First-principles data

compound & space group & case & theory & remark & defect formation enthalpy ΔH$_f$ [eV] \\
\hline
intermetallic Co$_7$Pd & P$\bar{6}$m2, no. 187 & neutral Co monovacancy (site 3 of 3), 24-atom cell, Co-rich & DFT-HSE06 & doubtful: it includes the strain energy of another functional's geometry & 0.5 \\
MgY$_2$S$_3$ (magnesium yttrium sulfide) & P$\bar{3}$m1, no. 164 & neutral S monovacancy (next to 6 Y), 24-atom cell, from the pure elements & SevenNet-l3i5 (machine-learned potential) & - & 4.2 \\
Pb5Sn3SeTe7 & Cm & neutral Pb vacancy (site 2 of 5), 48-atom cell, from the pure elements & r2SCAN-L & doubtful: it includes the strain energy of another functional's geometry & 1.5 \\
SnGe$_3$ (tin germanide) & C2/m, no. 12 & neutral Sn monovacancy (next to 4 Ge), 32-atom cell, Sn-rich & DFT-PBEsol & doubtful: it relaxed to a cell whose proportions differ from the given one's by over 8% & 2.3 \\
HPbSeBr & C2/m, no. 12 & neutral H interstitial, 24-atom cell, from the pure elements & DFT (LDA) & doubtful: it includes the strain energy of another functional's geometry & 0.8 \\
LaAuOS & Cmme, no. 67 & neutral Ar interstitial defect, 32-atom cell, from the pure elements & DFT (LDA) & doubtful: it includes the strain energy of another functional's geometry & 2.9 \\
Ca4MgSe5 & R-3m & neutral Se vacancy (site 3 of 3), 40-atom cell, from the pure elements & DFT-PBEsol & - & 4.3 \\
SrPdIn & P-6m2 & neutral Sr vacancy, 36-atom cell, from the pure elements & r2SCAN+SOC & doubtful: it includes the strain energy of another functional's geometry & 2.9 \\